| Compound | Space group | Case | Method | Remark | Highest-frequency Γ mode without LO–TO splitting [cm^-1] |
|---|---|---|---|---|---|
| LiLa$_{2}$AuO$_{2}$Se$_{2}$ | P$\bar{4}$m2 | (001)-plane biaxial strain: +1.6% | r2SCAN | without LO-TO splitting | 427 |